Computed values

InO2Rb in Pbca by the study of doping limits (r2SCAN, against HSE06's band edges) → p-type Fermi level limit above E_v 0.98 eV